Computed values

crystal, symmetry, method, result
Ca2PbTiO6, Pmn21, DFT-PBEsol, bulk modulus B 151 GPa
Ba2CdSiF2, "P6_3/mmc, #194", r²SCAN+rVV10, ΔEf -2.3 eV/atom